DFT results

At the PBEsol+DMFT level, NiZrO₃ in R3̄ (+1.5% biaxial strain in the (10-10) plane) shows a largest paramagnetic-state d-shell local moment at long times of 1.887 μ_B and an instantaneous d-shell moment (maximum over sites) of 1.920 μ_B. Experiment gives ZnV2O6 (C2) at ambient pressure a density of 4.38 g/cm³ (single crystal, X-ray density). At the r²SCAN level, ZnV₂O₆ in Amm2 (at 4 GPa) shows a lattice parameter along the a axis of 5.090 angstrom, a length of lattice vector b of 5.342 angstrom, a c-axis lattice parameter of 9.319 angstrom, a density of 3.451 g cm⁻³, a mean distance to the closest neighbouring atom of 1.736 angstrom and a minimum first-shell coordination distance d_min of V of 1.572 angstrom.